Formula & Symmetry & Case & Theory & Remark & Principal ¹H hyperfine value (smallest in size) [MHz] & Principal ¹H hyperfine value (middle in size) [MHz] & Principal ¹H hyperfine value (largest in size) [MHz] \\
\hline
h-BN & P63/mmc & vacancy of N next to interstitial H, at the measured lattice, charge +1, spin 1/2, about Cs symmetry, nucleus: H with 1 B at 1.22 Å, part of the defect, 2.07 Å from the atom with the most spin & DFT-HSE06 & this charge is never the stable one & 147 & 151 & 190 \\